First-principles data

According to r2SCAN meta-GGA, In₂NiCo (P4/mmm, No. 123) (under biaxial strain of -2.4% in the (001) plane) (remark: doubtful) has an elastic strain energy of 10.13 meV per atom and a mean in-plane stress σ_∥ (positive = tensile) of -4.511 GPa.
At the r2SCAN meta-GGA level, W₃V (Cmmm, No. 65) ((010) plane strained biaxially by +2.4%, remaining dimensions unchanged) (remark: doubtful) shows an elastic strain energy of 33.42 meV per atom.
At the rigid-ion Morse (force field) level, BaSrZrTiO6 (Pmm2) (+1.5% uniaxial strain along [001], other dimensions held) (remark: doubtful) shows an elastic strain energy of 2.853 meV per atom and a stress along the uniaxial loading direction (positive for tension) of 4.368 GPa.
According to DFT (PBE), BaSrHf2O6 (P4/mmm) (+4.5% shear strain between [110] and [001]) has an elastic strain energy of 7.803 meV per atom and a shear stress σ_s of 3.846 GPa.
According to PET-MAD-S 1.6 (machine-learned potential), alpha-sodium disulfide (-3% [11̄00] uniaxial strain, lateral dimensions fixed) has an elastic strain energy of 3.364 meV per atom and a stress along the uniaxial loading direction (positive for tension) of -1.655 GPa.
According to GFN1-xTB (tight binding), ordered In₀.₂₅Al₀.₇₅P₀.₅As₀.₅ (R3m, No. 160) (under biaxial strain of -2.25% in the (0001) plane) has an elastic strain energy of 9.646 meV per atom and a mean in-plane stress σ_∥ (positive = tensile) of -3.114 GPa.
According to PET-MAD-S 1.6 (machine-learned potential), C49 titanium disilicide (under biaxial strain of +0.5% in the (010) plane) has an elastic strain energy of 0.695 meV per atom and a mean in-plane stress σ_∥ (positive = tensile) of 1.609 GPa.
At the DFT (PBEsol) level, ordered Hf₀.₂₅Zr₀.₅Ti₀.₂₅O₂ (C222, No. 21) (applied [010]–[100] shear of +4.5%) shows an elastic strain energy of 2.141 meV per atom and a shear stress σ_s of 1.170 GPa.
According to PET-MAD-S 1.6 (machine-learned potential), In2AuGaP4 (Pmm2) (+1.2% biaxial strain in the (100) plane) has an elastic strain energy of 2.182 meV per atom and a mean in-plane stress σ_∥ (positive = tensile) of 1.256 GPa.
At the GFN1-xTB (tight binding) level, ordered AlP₀.₂₅As₀.₇₅ (Cm, No. 8) ((001) plane strained biaxially by -2.25%, remaining dimensions unchanged) shows an elastic strain energy of 11.36 meV per atom and a mean in-plane stress σ_∥ (positive = tensile) of -3.947 GPa.
According to PET-OMat-S (machine-learned potential), ordered Ta₀.₅Nb₁.₅Se₃ (Pm, No. 6) (under biaxial strain of -1% in the (001) plane) has an elastic strain energy of 1.271 meV per atom and a mean in-plane stress σ_∥ (positive = tensile) of -1.004 GPa.
According to SevenNet-0 (machine-learned potential), Rb2K3Cl5 (C2/m) (+1.2% biaxial strain in the (010) plane) has an elastic strain energy of 0.620 meV per atom and a mean in-plane stress σ_∥ (positive = tensile) of 0.266 GPa.
According to DFT (PBEsol), α-silicon nitride (P31c, No. 159) (under biaxial strain of -1.6% in the (0001) plane) has an elastic strain energy of 8.045 meV per atom and a mean in-plane stress σ_∥ (positive = tensile) of -7.727 GPa.
At the PET-MAD-S 1.6 (machine-learned potential) level, Ti₄CN (I4̄m2, No. 119) (under biaxial strain of +0.5% in the (001) plane) shows an elastic strain energy of 0.807 meV per atom and a mean in-plane stress σ_∥ (positive = tensile) of 1.984 GPa.
At the EAM (force field) level, AlNi (R-3m) (+4.5% biaxial strain in the (0001) plane) shows an elastic strain energy of 37.05 meV per atom and a mean in-plane stress σ_∥ (positive = tensile) of 9.068 GPa.
According to MACE-MPA-0 (machine-learned potential), NiSi2 (Fm-3m) (+3% biaxial strain in the (110) plane, other dimensions held) has an elastic strain energy of 23.48 meV per atom and a mean in-plane stress σ_∥ (positive = tensile) of 8.544 GPa.